{"formula": "Ni(acac)2 adsorbed on Ni/Si-terminated NiSi(111) precovered with 2.6 H per nm²", "case": "1.54 nm² cell, acac: acetylacetonate", "xc": "rev-vdW-DF2", "remark": "this method missed its lab check on clean surfaces", "adsorption energy (negative if bound) [eV]": -2.00}
{"formula": "β-Si3N4 (0001) facet functionalized with NH2 at 6.0/nm² and NH at 6.0/nm²", "case": "C atom (in C8H10O2Ru; bonded to 2 H, C and Ru; one of 2 alike) of the adsorbed product of the step Ru(dmbd)(CO)3 → Ru(dmbd)(CO)2* + CO (dmbd = 2,3-dimethylbutadiene), coverage = 0.67/nm2", "xc": "HSE06 ΔSCF on r2SCAN+rVV10 geometries", "remark": "not checked against measurements; the product may have lower forms", "core-level C 1s binding-energy shift (relative to C bonded to 2 H, C and Ru in gaseous Ru(dmbd)(CO)3) [eV]": -2.08}
{"formula": "2×1-reconstructed Ge(100) with each dimer atom terminated by one H", "case": "reaction Ge-H* + TiCl4 → Ge-TiCl3* + HCl (ligand exchange on a hydrogen-ended surface), surface cell area 1.28 nm²", "xc": "rev-vdW-DF2//r2SCAN+rVV10", "remark": "not checked against measurements", "adsorption energy before reaction (negative if bound) [eV]": -0.35, "reaction energy (from the separated reactants to the separated products) [eV]": 0.77, "reaction energy (from the separated reactants to the adsorbed products, before desorption) [eV]": 0.62, "desorption energy of the gaseous product [eV]": 0.15}
{"formula": "Y at the position of one Al atom in amorphous Al2O3 between Mo(110) electrodes", "case": "2.7 Å from the electrode surface plane at interface 1, coordinated by 4 O, 8.9×10¹³ cm⁻²", "xc": "LAK", "remark": "one site in one model; includes a wider rearrangement of the stack; another form of the defect shifts it differently; only its sign was checked against measurements", "shift of the electron barrier (positive if the effective work function rises) [eV]": 0.34}
{"formula": "dissociation of adsorbed CH into C* and H* on Ru(10-11)", "xc": "rev-vdW-DF2", "remark": "this method missed its lab check", "activation barrier from the adsorbed reactant [eV]": 0.90}
{"formula": "reaction TiCl4* + SiH3* → TiCl3* + SiH3Cl* on Si-terminated TiSi(210) (axes b < c < a)", "xc": "optB88-vdW//rev-vdW-DF2", "remark": "the same calculation in rev-vdW-DF2 missed its lab check", "activation barrier from the separately adsorbed reactants [eV]": 0.86}
{"formula": "NH2 adsorbed on hydroxylated β-Ga2O3(010) with 5.8 terminal OH and 5.8 bridging OH per nm²", "case": "molecular adsorption, coverage 0.73 nm⁻²", "xc": "r2SCAN+rVV10", "remark": "not checked against measurements", "adsorption energy (negative if bound) [eV]": -0.93}
{"formula": "GeCl3 + SiH3Cl abstraction channel of the gas-phase GeCl4 + SiH3 reaction", "xc": "PW6B95-D3(BJ)//ωB97X-D3(BJ)", "reaction enthalpy at 298 K [kJ/mol]": -81.8}